First-principles data

r2SCAN gives Ir on Nb's site in B-Nb2O5 (C2/c) a Bader charge of the Ir atom (defect charge +4) of 2.69 e, a Bader charge of the Ir atom (defect charge +3) of 2.58 e, a Bader charge of the Ir atom (defect charge +2) of 2.47 e, a Bader charge of the Ir atom (defect charge +1) of 2.33 e, a Bader charge of the Ir atom (defect charge 0) of 2.15 e and a Bader charge of the Ir atom (defect charge -1) of 1.96 e.